{"formula": "Mn3Pd", "sg": "Pm-3n", "case": "(321) surface", "xc": "r²SCAN", "surface energy [J/m2]": 1.65}
{"formula": "Cs3SrPtBi", "sg": "Pmn21", "case": "(011) surface", "xc": "r²SCAN", "remark": "may be polar", "surface energy [J/m2]": 0.28}
{"formula": "CrMnFeC (201)", "sg": "Pna2_1", "xc": "r²SCAN", "surface energy [J/m2]": 2.38}
{"formula": "ZrNb2Fe5", "sg": "R3m", "case": "(21-31) surface", "xc": "r²SCAN", "surface energy [J/m2]": 2.57}
{"formula": "ordered Ba0.5Ca0.5AuAs (211)", "sg": "Pnnm", "xc": "r²SCAN+rVV10", "surface energy [J/m2]": 0.77}
{"formula": "Li2Au5Al (031)", "sg": "Pbam", "xc": "r²SCAN", "surface energy [J/m2]": 0.93}
{"formula": "CrRu3 (10-12)", "sg": "P6_3/mmc", "xc": "r²SCAN", "surface energy [J/m2]": 2.80}
{"formula": "Sr2AuBi", "sg": "Fm-3m", "case": "(321) surface", "xc": "r²SCAN+rVV10", "surface energy [J/m2]": 0.71}
{"formula": "SrAg2S2 (110)", "sg": "I4_1/amd", "xc": "r²SCAN", "surface energy [J/m2]": 0.57}
{"formula": "SrNi6PtAl6O18 (02-21)", "sg": "R-3", "xc": "r²SCAN", "remark": "may be polar", "surface energy [J/m2]": 1.30}
{"formula": "Sc2TiMn3Si3", "sg": "Amm2", "case": "(031) surface", "xc": "r²SCAN", "surface energy [J/m2]": 1.84}
{"formula": "Pb2ScOsO6 (031)", "sg": "Ima2", "xc": "r²SCAN", "surface energy [J/m2]": 0.66}
{"formula": "B34O9S28", "sg": "P3", "case": "(0001) surface", "xc": "r²SCAN+rVV10", "surface energy [J/m2]": 0.14}
{"formula": "MnFe (100)", "sg": "P4/nmm", "xc": "r²SCAN", "surface energy [J/m2]": 1.90}
{"formula": "AuCrS2", "sg": "P63/mmc", "case": "(10-11) surface", "xc": "r²SCAN", "surface energy [J/m2]": 0.79}
{"formula": "RbAl(SeO4)2", "sg": "P-3", "case": "(10-12) surface", "xc": "r²SCAN", "surface energy [J/m2]": 0.36}